{"formula": "polar orthorhombic (Pca21) Hf0.5Zr0.5O2 with Mg on 6.25% of the cation sites and Nb on 12.5% of the cation sites", "case": "stress-free, one quasi-random Hf13Zr13Nb4Mg2O64 cell", "xc": "r2SCAN+rVV10", "mean Bader charge of Nb [e]": 2.87, "mean Bader charge of Hf [e]": 2.73, "mean Bader charge of Zr [e]": 2.69, "mean Bader charge of Mg [e]": 1.78, "mean Bader charge of O [e]": -1.33}